Computed values

- RaNiF₄ (space group Cmc2₁, orthorhombic): r2SCAN+U energy above hull 4 meV/atom, density 6.68 g/cm³, formation energy with spin-orbit coupling -3.226 eV/atom